| Compound | Symmetry | Case | Functional | Remark | Result |
|---|---|---|---|---|---|
| amorphous Si3N4 with 4.3 NH2 and 4.3 NH per nm² | - | reaction N-H* + Hf(NMe2)4 → N-Hf(NMe2)3* + HNMe2 (Hf(NMe2)4 = tetrakis(dimethylamido)hafnium) at a full inhibitor layer of acetylacetone (enol) (bound by Hacac + NH2* → C5H7O2* + NH3; 3.4 per nm²), less one molecule per cell,, 1.16 nm² cell | HSE06-D3(BJ)//r²SCAN+rVV10 | not checked against measurements; its edge-sharing tetrahedra may be unusually reactive; one patch of a glass that a learned potential made; the slab has a lower form | energy of the transition state with respect to the separated reactants 1.36 eV; barrier height measured from the adsorbed state 2.28 eV; ΔE‡ shift of the TS level by the inhibitor (inhibited − uninhibited, best site on each) 2.29 eV; ΔE$_{rxn}$ (separated reactants → adsorbed products) 0.90 eV; overall energy change of reaction from isolated reactants to isolated products 0.73 eV |
| isolated K⁰–Sc⁰ atom pair | - | most stable electronic state found, E = 0 for the dissociated atoms | scalar-relativistic CCSD(T) | not checked against measurements; less sure, as one determinant describes the pair poorly | energy relative to the separated atoms at R = 0.6 Å 532.5 eV |
| gaseous CHF2CF2CH2F | - | name: 1,1,2,2,3-pentafluoropropane | B2GP-PLYP-D3(BJ)//ωB97X-D3(BJ) | not checked against measurements; an electronic state is unsure; not a one-electron transition, so may not be a spectrum's first strong band; the ion is at best metastable | vertical photodetachment energy of the anion (loosely associated fragments) 5.08 eV |
| gas-phase dissociative ionization e⁻ + SiH3(NEt2) → SiH2(NEt2) + H⁺ + 2 e⁻ | - | - | PBE0-D3(BJ)//ωB97X-D3(BJ) | not checked against measurements | thermochemical onset at 0 K 17.19 eV |
| amorphous InGaZnO4 with 6.9 OH per nm² | - | reaction O-H* + Si(OEt)4 → O-Si(OEt)3* + EtOH (first ligand exchange), 1.16 nm² cell | rev-vdW-DF2//r²SCAN+rVV10 | not checked against measurements; a more strongly bound state lies off this path; one patch of a glass that a learned potential made | precursor-state adsorption energy before reaction (negative = bound) -1.12 eV |
| gaseous Hf(NMe2)2(OiPr) | - | name: bis(dimethylamido)(isopropoxo)hafnium | ωB97M-V//ωB97X-D3(BJ) | not checked against measurements | vertical ionisation energy (VIE) 5.63 eV; adiabatic ionisation potential (AIP) 5.38 eV; vertical electron affinity EA_v 0.08 eV; adiabatic EA 0.20 eV; VDE of the anion 0.39 eV |
| Re on Zr's site in free-standing monolayer 1T-ZrS2 | - | - | dielectric-dependent range-separated hybrid r²SCAN | - | lowest-energy charge state for a mid-gap Fermi level 0.00 e; most positive thermodynamically stable charge 2 e; most negative thermodynamically stable charge -2 e |
| amorphous In2O3 | - | O atom (neighbours In at 2.09 Å (which has 5 O), In at 2.12 Å (5 O), In at 2.21 Å (6 O)), defect-free, quenched sample 3, 1 eV broadening, energy scale calibrated to ZnO's measured peak | r²SCAN with a full core hole | such values missed their lab check; a learned potential made the glass | O K-edge absorption onset at a cross section of 0.25 Mb 530.83 eV; O K-edge XAS intensity-weighted average energy (IWAE, 528–548 eV) 537.70 eV; oxygen K-edge absorption peak energy (1st of 3 peaks) 533.4 eV; O K-edge photoabsorption peak location (no. 2 of 3) 536.1 eV; energy of the 3rd of 3 absorption maxima at the oxygen K edge 543.3 eV |
| the gas-phase dissociative electron attachment e⁻ + ZrCp(NMe2)2 → Zr(NMe2)2⁻ + Cp | - | - | B2GP-PLYP-D3(BJ)//ωB97X-D3(BJ) | not checked against measurements; spin-contaminated | thermochemical onset at 0 K 4.33 eV |
| reaction of BCl3 with (CH3)2NNH2 to form BCl2NHN(CH3)2 and HCl in the gas phase | - | - | ωB97M-V//ωB97X-D3(BJ) | this method missed its lab check on activation energies | ΔH‡(298 K) relative to separated reactants on the singlet surface 9.3 kJ mol⁻¹ |
| amorphous In-Ga-Zn oxide (In:Ga:Zn = 3:1:2) | - | In atom (bonded to 5 O at 2.06 to 2.31 Å), defect-free, quenched sample 5 | r2SCAN | such values missed their lab check, which had only other elements; a learned potential made the glass; the sign means little, as η is near 1 | ¹¹⁵In quadrupolar coupling constant C_Q 122 MHz; quadrupole asymmetry parameter η 0.91 |
| Ti(C$_6$H$_6$)$_2$(g) + 2 SiCl$_4$(g) + 4 H$_2$(g) → TiSi$_2$(s) + 2 C$_6$H$_6$(g) + 8 HCl(g) | - | - | rev-vdW-DF2 | this method missed its lab check, putting depositions too far uphill | reaction energy (electronic) 4.35 eV; reaction Gibbs energy at 200 °C with all gaseous species at partial pressures of 1 bar 2.13 eV; reaction Gibbs energy at 300 °C with all gaseous species at partial pressures of 1 bar 1.66 eV; reaction Gibbs energy at 400 °C with all gaseous species at partial pressures of 1 bar 1.20 eV |
| In-Ga-Zn oxide (amorphous, 1:3:6 metal atomic ratio) | - | O atom (bonded to 2 Ga and 1 Zn; 3.77 Å from the defect) at interstitial H (charge -1; as a hydroxyl; nearest metals Ga at 2.3 Å, Zn at 2.4 Å, Zn at 2.7 Å, Zn at 2.8 Å and In at 3.0 Å) | HSE06 on r²SCAN geometries | such values missed their lab check; a learned potential made the glass; metals trap two of the electrons, and in HSE06 such forms are almost never as stable as charge +1 | ¹⁷O quadrupole coupling C_Q (eQV_zz/h) 5.49 MHz |
| ferroelectric lithium niobate | - | substitutional C on the Nb site (CNb) | HSE06 | - | nearest-neighbour C–O distance, charge state +3 1.25 Å; off-centre displacement of the C atom at charge +3 1.22 Å; nearest-neighbour C–O distance, charge state -1 1.29 Å; off-centre displacement of the C atom at charge -1 1.03 Å |
| uncovered monoclinic HfO$_2$ ($\bar{1}$11) | - | etch step Cl2(g) → Cl (on 1 Hf and 1 O) + Cl (on 1 Hf) (Cl2 breaking its Cl-Cl bond), surface unit cell of 1.31 nm² | r²SCAN+rVV10 | the saddle covers only a later part of the step | difference in zero-point energy between the transition state and the adsorbed state (TS minus adsorbed) 0.01 eV; ZPE correction to the transition-state energy (vs. separated reactants) 0.04 eV |
| F-terminated α-cristobalite SiO$_2$(101) (4.9 F nm⁻²) | - | etch step (*O)3SiF + HF(g) → (*O)2SiF2 + *OH (HF breaking the Si-O back bond), 1.63 nm² supercell | r²SCAN+rVV10 | - | Δμ$_z$ per cell (surface with adsorbed products − initial surface, z pointing out of the surface) 0.16 e Å |
| rutile TiO$_2$ supercell (8 formula units) with 1 Ge substituting for Ti | - | coherent (110) epilayer on RuO$_2$, Cm symmetry, axes referred to the ideal rutile cell, a ≤ b, monodomain, constant-strain response at 0 K | r²SCAN+rVV10 with PBEsol's Born charges and ε∞ | this method missed its lab check; a very soft mode makes the permittivity uncertain normal to the film; for one orientation of the dopants; the cell is polar, so this may be a frozen ferroelectric's response; undoped rutile TiO2 comes out much too soft | mean static relative permittivity 251; out-of-plane static κ 206; static dielectric constant ε$_0$ in the a direction 220; static dielectric constant along b 220; static permittivity ε$_c$ 313 |
| rutile tin dioxide | #136 | As at an interstitial site ($\mathrm{As_{i}}$) | r²SCAN with HSE06 band edges + a hydrogenic model with r²SCAN's band mass | a lower state may be missing; the host's gap may be too narrow | (2+/1+) CTL above the VBM 2.75 eV; (2+/1+) CTL below the CBM 0.10 eV; (1+/0) CTL above the VBM 2.83 eV; (1+/0) CTL below the CBM 0.02 eV |
| RhH(CO)(a) → RhH(a) + CO(a) on the rhodium (111) surface | - | - | harmonic transition-state theory on rev-vdW-DF2 | this method missed its lab check on barriers | decadic logarithm of the forward rate coefficient in s⁻¹ at 200 °C 10.5; decadic logarithm of the forward rate coefficient in s⁻¹ at 300 °C 11.0; decadic logarithm of the forward rate coefficient in s⁻¹ at 400 °C 11.3; log10 of the reverse rate coefficient in s⁻¹ per surface site at 300 °C, for unit coverages of the reacting species 11.4 |
| CH2C(OH)CHCO adsorbed on Pt(111) | - | - | detailed balance with unit sticking on rev-vdW-DF2 | this method missed its lab check on binding energies | log10 of the desorption rate constant in s⁻¹ at 200 °C -11.0; log10 of the desorption rate constant in s⁻¹ at 300 °C -5.7; log10 of the desorption rate constant in s⁻¹ at 400 °C -2.0 |
| the gas-phase dissociation Rh(CO)2(NO)⁻ → Rh(CO)2⁻ + NO | - | - | ωB97M-V//ωB97X-D3(BJ) | not checked against measurements | dissociation energy at 0 K 1.62 eV |
| gaseous SiF2 | - | name: silicon difluoride | r²SCAN-D4//ωB97X-D3(BJ) | this method's mean absolute error is over its lab check's limit | vertical ionisation energy (VIE) 10.84 eV; adiabatic EA 0.50 eV |
| the fcc Ir(111) / 1 atomic plane of bcc W(110) / fcc Ir(111) junction | - | listed from the bottom up, matched at 15:14:15 surface cells, strained by up to 1.8%, each crystal's close-packed rows turned from the last one's by 11° then 11°, the two leads twinned | r²SCAN + Landauer transport | this method missed its lab check on sharp joins of pure metals; an idealized interface; a layer is distorted or partly rebuilt | areal resistance 1.02 fΩ m²; 1 − T̄ (T̄ = mean electron transmission probability) 65.8 %; Landauer–Büttiker conductance per unit area 0.6434 ×10¹⁵ S/m² |
| additional H atom in a-Ta$_{50}$N$_{32}$O$_{18}$ | - | averaged over structural models, half occupation of the deepest site at equilibrium with ideal-gas H$_2$ | PBEsol on rescaled r²SCAN geometries | not checked against measurements; a learned potential made the glass | log10 of the gas pressure in bar at 25 °C -13.9; log10 of the gas pressure in bar at 100 °C -9.7; log10 of the gas pressure in bar at 400 °C -2.2 |
| Zn-substituted polar orthorhombic ZrO$_2$ with Zn on 3.12% of cation sites and 1.56% of the O sites vacant to compensate it | - | (111) layer biaxially strained by +2%, one Zr$_{31}$ZnO$_{63}$ quasirandom cell, no configurational averaging | LDA | not checked against measurements | unit-cell dimension a 5.253 Å; unit-cell parameter b 5.055 Å; c 5.069 Å |
| MoOCl4 adsorbed on Si-terminated tetragonal MoSi2(112) precovered with 16.9 Si per nm² | - | 1.24 nm² cell | RPBE//rev-vdW-DF2 | the same calculation in rev-vdW-DF2 missed its lab check on clean surfaces; the surface itself rearranges; the layer rearranges into a lower form than its reference; the layer has a lower arrangement that the search missed | binding energy to the surface (negative if bound) -1.14 eV |
| In-Ga-Zn oxide (amorphous, 3:1:1 metal atomic ratio) | - | O atom (bonded to 1 In, 1 Ga and 1 Zn at 1.79 to 2.11 Å), pristine structure from quench run 4 | r²SCAN with semicore states | such values missed their lab check; a learned potential made the glass | ¹⁷O quadrupole coupling C_Q (eQV_zz/h) 5.61 MHz |
| Ru(0001), with a full layer of H in fcc hollows | - | surface Ru atom (bonded to 2 H and 9 Ru, and to O of the adsorbate; level with the adsorbate-free surface's top heavy atom; one of 3 alike) beside reacted MeCHO (turned into C2H5O (with H from the slab, on Ru)), coverage 0.99 per nm² | r²SCAN ΔSCF on r²SCAN+rVV10 geometries | other products may be lower | Ru 3d5/2 core-level binding energy (CLBE, Fermi-level reference, aligned to one measured peak) 279.98 eV; Ru 3d5/2 relative binding energy (substrate line set to zero) -0.02 eV; initial-state part of BE(Ru 3d5/2) − BE(substrate Ru 3d5/2) 0.05 eV; screening component of the substrate-referenced ruthenium 3d5/2 binding-energy shift -0.07 eV |
| Si (silicon) | - | defect pair of substitutional B and Cu at an interstitial site ($\mathrm{B_{Si}}$–$\mathrm{Cu_{i}}$), charge 0, C3v symmetry, local vibrational mode: the only one found about its light atoms | r2SCAN | further local modes may be missing | ν$_{harm}$ 701 1/cm; harmonic vibrational frequency (64-site supercell, single k-point) 683 1/cm; harmonic vibrational frequency with the defect's ¹¹B replaced by ¹⁰B 732 1/cm; harmonic wavenumber for ²⁸Si → ³⁰Si substitution at a site 2.06 Å from the B atom of the defect 699 1/cm |
| gaseous Ru(Me-amd)2 | - | name: bis(N,N'-dimethylacetamidinato)ruthenium | PBE0-D3(BJ)//ωB97X-D3(BJ) | not checked against measurements; the double hybrid and the other functionals disagree; more diffuse functions might bind the anion more | adiabatic EA 0.24 eV |
| P6₃mc phase of ZnO with 2.08% of its zinc atoms replaced by silicon (8.8×10²⁰ cm⁻³) | - | neutral dopants in a periodic supercell, undoped r2SCAN lattice parameters, without SOC | LAK on r²SCAN geometries | not checked against measurements | free electrons per dopant 2 |
| gas-phase reaction TiCp2Br2 → TiCp2Br + Br | - | - | r²SCAN-D4//PBE0-D3(BJ) | - | BDE_298 259.9 kJ mol⁻¹ |